Calculated properties

Formula	Symmetry	System	Functional	Remark	Result
chalcopyrite zinc germanium arsenide	I-42d	neutral vacancy on the Zn sublattice, 32-atom cell	PBE	-	average outward relaxation of the first-neighbor shell around the defect -0.245 Å; largest displacement magnitude among host-lattice atoms 0.256 Å
TaNbMoSi6	P2	neutral vacancy on the Si sublattice (next to 1 Mo, 1 Nb, 9 Si and 3 Ta), 36-atom cell	PBE	-	average outward relaxation of the first-neighbor shell around the defect -0.038 Å; largest displacement magnitude among host-lattice atoms 0.161 Å
In3AlO6	R3	neutral vacancy on the In sublattice (site 1 of 3), 40-atom cell	PBEsol	-	average outward relaxation of the first-neighbor shell around the defect 0.163 Å; largest displacement magnitude among host-lattice atoms 0.197 Å
GaSb (gallium antimonide)	-	neutral vacancy on the Ga sublattice, 32-atom cell	PBE	-	average outward relaxation of the first-neighbor shell around the defect -0.344 Å; largest displacement magnitude among host-lattice atoms 0.344 Å
TiSeTe	P-3m1	neutral Se-on-Te antisite, under +1% of biaxial strain in the (0001) plane (on the ordered crystal's own axes), 24-atom cell	PBE+D3(BJ)	-	average outward relaxation of the first-neighbor shell around the defect -0.064 Å; largest displacement magnitude among host-lattice atoms 0.064 Å
CdMnSe2	Cm	neutral Mn-on-Cd antisite, 32-atom cell	r2SCAN	-	average outward relaxation of the first-neighbor shell around the defect -0.097 Å; largest displacement magnitude among host-lattice atoms 0.108 Å
SrTiGeO5	P2_1/c	neutral vacancy on the O sublattice (site 3 of 5), 32-atom cell	PBEsol	-	average outward relaxation of the first-neighbor shell around the defect -0.006 Å; largest displacement magnitude among host-lattice atoms 0.274 Å
Ni2TlS2	I4/mmm	neutral Tl-on-Ni antisite, 25-atom cell	r2SCAN	-	average outward relaxation of the first-neighbor shell around the defect 0.475 Å; largest displacement magnitude among host-lattice atoms 0.477 Å
GeSi5N8	Pm	neutral Ge-on-Si antisite (site 5 of 5), 28-atom cell	PBE	-	average outward relaxation of the first-neighbor shell around the defect 0.079 Å; largest displacement magnitude among host-lattice atoms 0.090 Å
Cu2TlTe2	I4/mmm	neutral Cu-on-Tl antisite, 25-atom cell	PBEsol	-	average outward relaxation of the first-neighbor shell around the defect 0.014 Å; largest displacement magnitude among host-lattice atoms 0.506 Å
HfTa2NbC4	C2/m	neutral vacancy on the Hf sublattice, 32-atom cell	r2SCAN	-	average outward relaxation of the first-neighbor shell around the defect 0.041 Å; largest displacement magnitude among host-lattice atoms 0.127 Å
SnGeSi2O8	Cmm2	neutral Sn-on-Si antisite (site 2 of 2), 24-atom cell	PBE	-	average outward relaxation of the first-neighbor shell around the defect 0.172 Å; largest displacement magnitude among host-lattice atoms 0.221 Å
InGa5N6	R3	neutral vacancy on the Ga sublattice (site 2 of 3), 24-atom cell	PBEsol	-	average outward relaxation of the first-neighbor shell around the defect 0.188 Å; largest displacement magnitude among host-lattice atoms 0.203 Å
ZnSiO3 (zinc metasilicate)	C2/m	neutral vacancy on the O sublattice (site 3 of 3), 30-atom cell	PBEsol	doubtful: the result may have an error that comes from the set-up or the analysis	average outward relaxation of the first-neighbor shell around the defect -0.199 Å
SnGeO4	Pmn2_1	neutral vacancy on the Sn sublattice, 24-atom cell	PBEsol	-	average outward relaxation of the first-neighbor shell around the defect 0.035 Å; largest displacement magnitude among host-lattice atoms 0.371 Å
TaNbN2	P-6m2	neutral vacancy on the Ta sublattice, 36-atom cell	PBEsol	-	average outward relaxation of the first-neighbor shell around the defect 0.111 Å; largest displacement magnitude among host-lattice atoms 0.153 Å
VW4Ge3Si7	Cm	neutral Si vacancy (site 6 of 7), 30-atom cell	PBEsol	-	average outward relaxation of the first-neighbor shell around the defect -0.034 Å; largest displacement magnitude among host-lattice atoms 0.212 Å
TiNb3Al2C2	P3m1	neutral vacancy on the C sublattice (next to 3 Nb and 3 Ti), 32-atom cell	PBE	-	average outward relaxation of the first-neighbor shell around the defect 0.042 Å; largest displacement magnitude among host-lattice atoms 0.056 Å
TiCuAl	P3m1	neutral Ti vacancy, 27-atom cell	PBE	-	average outward relaxation of the first-neighbor shell around the defect -0.004 Å; largest displacement magnitude among host-lattice atoms 0.056 Å
GaAl2As3	P3m1	neutral Ga-on-Al antisite (site 3 of 4), 36-atom cell	PBE	-	average outward relaxation of the first-neighbor shell around the defect 0.009 Å; largest displacement magnitude among host-lattice atoms 0.013 Å
LiMgPt4	P-6	neutral Mg-on-Li antisite, 36-atom cell	PBEsol	-	average outward relaxation of the first-neighbor shell around the defect 0.021 Å; largest displacement magnitude among host-lattice atoms 0.078 Å
SiGe	P1	neutral Si vacancy (site 4 of 6), 24-atom cell	PBEsol	-	average outward relaxation of the first-neighbor shell around the defect -0.148 Å; largest displacement magnitude among host-lattice atoms 0.354 Å
TiMoC	P3m1	neutral vacancy on the C sublattice, 27-atom cell	PBEsol	-	average outward relaxation of the first-neighbor shell around the defect 0.050 Å; largest displacement magnitude among host-lattice atoms 0.112 Å
Al2AsSb	R3m	neutral Sb-on-Al antisite (next to 3 As and 1 Sb), 28-atom cell	PBE	-	average outward relaxation of the first-neighbor shell around the defect 0.261 Å; largest displacement magnitude among host-lattice atoms 0.332 Å